| Crystal | Space group | System | Functional | Remark | Result |
|---|---|---|---|---|---|
| amorphous HfO2 film on amorphous InGaZnO4 | - | Zn atom (bonded to 4 O at 1.92 to 1.98 Å; 6.3 Å into the amorphous InGaZnO4 from the interface) in a stack | PBEsol ΔSCF on HSE06 geometries | atoms' shifts narrowly missed their lab check; one small model of the interface | core-level Zn 2p binding-energy shift (relative to the mean line inside the amorphous InGaZnO4) -0.21 eV; initial-state part of the Zn 2p shift (relative to the mean line inside the amorphous InGaZnO4) -0.08 eV; final-state (screening) part of the Zn 2p shift (relative to the mean line inside the amorphous InGaZnO4) -0.13 eV |
| otherwise H-terminated Si(001)-2×1 | - | band of the Si-Si stretch of SiH2 bonded to two Si (mixed with the Si-Si stretch of SiH3 bonded to Si; motion of the slab's own bonds; one mode per cell) at the reacting site after the step Si2H6(g) → Si2H5* + H* (at the two atoms of one dimer (bare Si and bare Si)), 2.4 nm² cell | r²SCAN+rVV10 | not checked against measurements; this method's intensities are noisy on Si and Ge, and weak ones by twofold or more; the product may have lower forms | infrared intensity (per cell, field normal to the surface) 0.2 km/mol |
| β-Si3N4(0001) with 6.0 OH and 6.0 NH per nm², carrying the product of Mo(CO)6 → Mo(CO)5* + CO | - | reaction Mo(CO)5* + H2 → Mo(CO)4(H2)* + CO, 1.50 nm² cell, gas at 10 Pa | transition-state theory on rev-vdW-DF2//r²SCAN+rVV10 | not checked against measurements; the ligand could probably leave far faster unaided; the slab has a lower form | log10 of the rate constant of the reaction from the adsorbed state in s⁻¹ (250 °C) 2.5 |
| surface reaction CHC_ads → C2_ads + H_ads on single-crystal Rh(111) | - | - | optB88-vdW//rev-vdW-DF2 | not checked against measurements | reaction energy (each species adsorbed separately) 0.60 eV |
| monoclinic hafnium dioxide | P2_1/c, #14 | hafnium-site rhodium, net spin 2 μB at charge +1 and 1 μB at charge 0 | hybrid DFT (HSE06) | the spin is unsure; the host also self-traps holes; such energies were too low in their lab check | vertical emission energy if radiative (hole capture at charge 0) 0.17 eV; vertical photoionization energy (hole release from charge +1) 1.73 eV |
| dehydrated a-SiO2 (strained, exposed Si sites, 1.4 free OH nm⁻²) | - | Cl atom (bonded to Si of the surface) of reacted Si2Cl6 (split into Cl5Si2 (on O) and Cl (on Si)), coverage 0.69 per nm² | r²SCAN on r²SCAN+rVV10 geometries | one small patch, and a learned potential made the glass; the surface is metastable, as it has a lower form; other products may be lower | Bader charge of Cl (ground state) -0.76 e; Bader charge of Cl (with the core hole, counting its charge) 0.04 e; adsorbate's gain of Bader electrons with the core hole (which overstates the charge transfer) 0.17 |
| 4H-SiC | P63mc | vacancy on Si's site, 4H polytype, quasi-cubic (k) Si site, charge +2, no free-carrier scattering, 1e20 defects/cm³ | HSE06 (partly with r²SCAN force constants) + T-matrix and Boltzmann transport | the same calculation in r2SCAN missed its lab check on dopants that give free carriers; the defect's scattering is probably a little low; the change in the bonds probably reaches beyond the atoms calculated; rough, as its electronic state depends on the k-points; a lower structure may have been missed; this charge state may not be the stable one | lattice thermal conductivity at 300 K (perpendicular to c) 145 W/(m K); lattice thermal conductivity at 300 K (along c) 130 W/(m K) |
| amorphous In-Zn oxide (In:Zn = 1:2) | - | O atom (bonded to 1 In and 2 Zn; to 1 In and 3 Zn without the defect; 1.70 Å from the defect) at an O vacancy holding two H (charge +2; as one H on metal and a hydroxyl; the missing O was bonded to 2 In and 2 Zn; nearest metals Zn at 1.9 Å, In at 2.0 Å, In at 2.3 Å, Zn at 3.0 Å and Zn at 3.5 Å) | HSE06 on r²SCAN geometries | such values missed their lab check; a learned potential made the glass | quadrupole coupling C_Q of ¹⁷O 4.80 MHz |
| clean (110) facet of Mo | - | MoCl5 adsorbed on a full inhibitor layer of butanethiol (bound by BuSH → C4H9S* + ½ H2; 5.9 per nm²), 1.54 nm² cell | rev-vdW-DF2//r²SCAN+rVV10 | not checked against measurements; it binds more strongly between the inhibitors; the adsorbed precursor is ionized, so this holds only at about one per cell | molecular adsorption energy (negative if bound) -1.33 eV |
| a-InGaZnO4 (low density, 4.75 g/cc) | - | In atom (neighbours O at 2.02, 2.06, 2.06 and 2.11 Å; nearest metal Zn at 3.26 Å; 4.72 Å from the defect) at an O vacancy holding one H (charge 0; as H on metal; the missing O was bonded to 2 In and 1 Ga; nearest metals Ga at 1.8 Å, In at 2.2 Å, In at 2.4 Å, Ga at 3.3 Å and Zn at 3.3 Å) | LAK on r²SCAN geometries | not checked against measurements; a learned potential made the glass; it may ionize in a larger cell; the isotropic part lacks core polarization; this form is never the stable one in HSE06 | isotropic ¹¹⁵In hyperfine coupling 203 MHz; principal ¹¹⁵In hyperfine value (smallest in size) 199 MHz; principal ¹¹⁵In hyperfine value (middle in size) 199 MHz; principal ¹¹⁵In hyperfine value (largest in size) 211 MHz |
| gaseous MoF4Cl | - | name: chlorotetrafluoromolybdenum | ωB97M-V//ωB97X-D3(BJ) | - | change in the cation's energy on relaxing from the neutral's geometry -0.40 eV; change in the anion's energy on relaxing from the neutral's geometry -0.94 eV |
| Ir(111)-(2×2) with 0.25 ML of O in fcc sites | - | C atom (bonded to 3 C and Pt) of intact adsorbed Pt(MeCp)Me3, coverage 0.98 per nm² | PBEsol ΔSCF on r²SCAN+rVV10 geometries | its lab check passed, but had no case like this | core-level C 1s binding energy (from the Fermi level, calibrated to one measured line) 284.83 eV |
| monoclinic (P21/c) Hf0.5Zr0.5O2 with Sc on 6.25% of the cation sites and compensating vacancies on 1.56% of the O sites | - | clamped to the polar phase's (001) plane at 0% biaxial strain, in its own lowest orientation, one quasi-random Hf15Zr15Sc2O63 cell | r²SCAN+rVV10 | not checked against measurements | computed band gap (counting any defect levels) 3.97 eV |
| gaseous CFBr3 | - | name: tribromofluoromethane | ωB97M-V without VV10//ωB97X-D3(BJ) | - | dipole moment 0.57 D; mean static electronic polarizability 11.7 Å³ |
| gas-phase ion-pair formation e⁻ + SnH2(tBu) → SnH(tBu)⁺ + H⁻ + e⁻ | - | - | CCSD(T)//ωB97X-D3(BJ) | not checked against measurements | thermochemical threshold energy at 0 K 8.84 eV |
| Si40O40N18C10H14 model of amorphous SiOCN with 11 at.% hydrogen | - | reaction Si-N + NH3 → Si-NH2 + H-N of one molecule with one Si-N bond, lowest found in a search over such bonds | PBE0-D3(BJ) on r²SCAN+rVV10 geometries | the same calculation in r2SCAN+rVV10 missed its lab check on reaction energies; the glass is a bond-switching model | reaction energy (from the free gas and the empty glass, negative if favourable) -1.03 eV |
| anatase-type TiO2 with Ti-site co-doping by 1 La and 1 Sb per 8 formula units | - | lowest arrangement found, stress-free, space group P1 | r²SCAN+rVV10 | not checked against measurements | mean bond length of Ti 1.932 Å; shortest bond of Ti 1.716 Å; effective coordination number of Ti 5.4; largest displacement of Ti from its ideal site 0.29 Å; mean bond length of La 2.345 Å; shortest bond of La 2.263 Å |
| HfO2:Y (Pca2₁, 6.25% cation-site substitution, 1.56% of O sites vacant for charge balance) | - | (001) film at 0% biaxial strain, one quasi-random Hf30Y2O63 cell | DFT (r2SCAN) | not checked against measurements | mean static permittivity (at fixed strain) 21.7; static permittivity normal to the film (at fixed strain) 22.7; mean optical permittivity 4.64; static permittivity along the long axis a (at fixed strain) 19.1; static permittivity along b (at fixed strain) 23.2; static permittivity along the polar axis c (at fixed strain) 22.7 |
| gaseous SiH2Me2⁺ | - | doublet, cation of: dimethylsilane | ωB97X-D3(BJ) | - | H-Si-H angle 116 degrees |
| titanium mononitride (TiN) | Fm-3m, #225 | freestanding 0.37 nm (111) film, 3 atomic layers, both faces Ti-terminated, 300 K, current along [10-1] | RPBE on rescaled r²SCAN geometries | not checked against measurements | ballistic conductance per width 5.66 G₀/nm; ballistic conductance per cross-sectional area 1.18 ×10¹⁵ S/m²; ratio to the bulk's ballistic conductance per area 0.963; ratio to the bulk's conductivity (at the same constant relaxation time) 0.355; share of the ballistic conductance in the better-conducting spin channel 50 % |
| Si3H8 adsorbed on Si-terminated TaSi2(10-12) precovered with 6.5 I per nm² | - | 1.53 nm² cell | optB88-vdW//rev-vdW-DF2 | the same calculation in rev-vdW-DF2 missed its lab check on clean surfaces; the surface itself rearranges; an adsorbed state may be short-lived; it may split as it lands; the search may have missed a lower arrangement of the layer | adsorption energy (negative if bound) -0.57 eV |
| H interstitial in amorphous In-Ga-Zn-O (In:Ga:Zn = 5:1:6) | - | - | HISS | a learned potential made the glass; not checked against measurements; leaves out levels buried in the valence band; some of its traps are shallow in r2SCAN, and may ionise in a larger cell | standard deviation over sites of the filled Kohn-Sham defect level (charge -1, as a hydroxyl beside two trapped electrons) 0.39 eV |
| gaseous CuC3F5O2 in the saturated vapor over solid Cu4(C3F5O2)4 (C3F5O2 has SMILES O=C([O-])C(F)(F)C(F)(F)F) | - | molecular crystal, space group P-1, 2 formula units per primitive cell, an ordered model of a disordered crystal | r²SCAN-D4//rev-vdW-DF2 | the same calculation in rev-vdW-DF2 missed its lab check on differences between like compounds; melting and decomposition are ignored; this method overstates metal-organics' vapor pressures, on average over tenfold; the crystal's bond lengths may be wrong, to judge by measurements; a very soft mode may overstate the entropy and pressure | mole fraction (at the temperature where the vapor pressure is 1 Torr) 4.9e-15 |
| electron-induced dipolar dissociation of gaseous GeFI into I⁻ and GeF⁺ | - | - | r²SCAN-D4//ωB97X-D3(BJ) | not checked against measurements | thermochemical threshold energy at 0 K 7.60 eV |